DFT results

Q: What does DFT (r2SCAN) give for a small hole polaron in orthorhombic BaSi2 (remark: no self-trapped carrier was found)?
A: The EST is 0.00 eV.

Q: What does hybrid DFT (HSE06) give for the (20-1) facet of Al2 Cu2 S3 Te1 [C2, monoclinic] (Cu-terminated, with S beneath, from the bulk band edges)?
A: The IP is 6.0 eV.

Task: estimate the r2SCAN with HSE06 band edges result for F on O's site in LiNbO3-type ZnTiO3 [R3c] (remark: further charges may be stable).
Answer: N_unpaired (q = +1) 0.00 and N_unpaired (q = 0) 1

Task: estimate the DFT (r2SCAN) result for the (100) facet of Ga3 In1 La2 Pd4 [P-4m2, tetragonal] (LaPd2InGa-terminated, with LaPd2Ga2 beneath).
Answer: vacuum work function 4.0 eV